DFT results

Task: estimate the r2SCAN+rVV10 result for CaO(100) (Fm$\bar{3}$m) covered by MoSi$_2$(001) (I4/mmm) (remark: this method failed a lab check: work of separation).
Answer: work of separation 0.889 J/m²

Task: estimate the r2SCAN+rVV10 result for CuBSe$_2$(101) (I$\bar{4}$2d) covered by SnO(001) (P4/nmm).
Answer: work of separation 0.559 J/m², shortest interatomic distance across the interface 2.44 Å and interface dipole -0.547 eV

Q: What does r2SCAN+rVV10 give for Ge(110) (Fd$\bar{3}$m) covered by KI(110) (Fm$\bar{3}$m)?
A: The work of separation is 0.376 J/m², the shortest interatomic distance across the interface is 2.88 Å and the interface dipole is -1.31 eV.

Task: estimate the r2SCAN+rVV10 result for Zr(0001)/β-YF3-type YF$_3$(111) (remark: this method failed a lab check: a work of adhesion's change between two substrates).
Answer: work of separation 1.27 J/m², W$_{ad}$ (capped at 2γ_metal) 1.27 J/m² and wetting angle 111 deg

Task: estimate the r2SCAN+rVV10 result for LaBO$_3$(101) (Pnma) covered by Zr$_3$GeO$_8$(001) (I$\bar{4}$2m).
Answer: work of separation 1.31 J/m², shortest interatomic distance across the interface 1.56 Å and interface dipole 1.65 eV

Task: estimate the r2SCAN+rVV10 result for Pm-3m TiRu(100) on P42/mnm SnO2(100), fit 2 (remark: this method failed a lab check: work of separation).
Answer: work of separation 4.40 J/m²

Task: estimate the r2SCAN+rVV10 result for RbI(100) (Fm$\bar{3}$m) covered by Ti(0001) (P6$_3$/mmc), lattice match 3 (remark: this method failed a lab check: work of separation).
Answer: work of separation 0.532 J/m²

Task: estimate the r2SCAN+rVV10 result for SrGd$_2$O$_4$(001) (Pnma) covered by KCl(110) (Fm$\bar{3}$m), lattice match 2.
Answer: work of separation 0.513 J/m², shortest interatomic distance across the interface 2.60 Å and interface dipole -0.724 eV

Q: What does r2SCAN+rVV10 give for GaN(10$\bar{1}$0) (P6$_3$mc) covered by Ni$_2$In$_3$(10$\bar{1}$0) (P$\bar{3}$m1) (remark: this method failed a lab check: work of separation)?
A: The work of separation is 1.83 J/m².

Task: estimate the r2SCAN+rVV10 result for BeS(100) (F$\bar{4}$3m) covered by Al(111) (Fm$\bar{3}$m), lattice match 2 (remark: this method failed a lab check: work of separation).
Answer: work of separation 0.803 J/m²

Q: What does r2SCAN+rVV10 give for Fm-3m LiBr(100) on Amm2 BaTiO3(100)?
A: The work of separation is 0.895 J/m², the shortest interatomic distance across the interface is 2.13 Å and the interface dipole is 1.26 eV.

Q: What does r2SCAN+rVV10 give for ZrN(100) (Fm$\bar{3}$m) covered by TaRu(101) (P4/mmm)?
A: The work of separation is 2.80 J/m², the shortest interatomic distance across the interface is 2.28 Å and the Φ(TaRu) − Φ(ZrN) is 2.51 eV.

Q: What does r2SCAN+rVV10 give for CaAg(001) (Cmcm) covered by PdAs$_2$(100) (Pa$\bar{3}$)?
A: The work of separation is 1.94 J/m², the shortest interatomic distance across the interface is 2.52 Å and the Φ(PdAs$_2$) − Φ(CaAg) is 1.91 eV.

Task: estimate the r2SCAN+rVV10 result for BiGaO$_3$(100) (Pcca) covered by LiCl(100) (Fm$\bar{3}$m).
Answer: work of separation 0.540 J/m², shortest interatomic distance across the interface 1.94 Å and interface dipole 0.835 eV

Task: estimate the r2SCAN+rVV10 result for Fm-3m CaF2(110) on F-43m CdTe(110).
Answer: work of separation 0.257 J/m², shortest interatomic distance across the interface 2.26 Å and interface dipole -1.23 eV

Task: estimate the r2SCAN+rVV10 result for ZnF$_2$(101) (P4$_2$/mnm) covered by Fe(110) (Im$\bar{3}$m), lattice match 3 (remark: this method failed a lab check: work of separation).
Answer: work of separation 1.27 J/m²